{"compound": "cubic Y2O3", "system": "gold at an interstitial site", "method": "DFT-r2SCAN", "remark": "the guest may have taken a host atom's site; this charge state isn't settled", "d_min(Au–O), q = -2 [Å]": 2.41}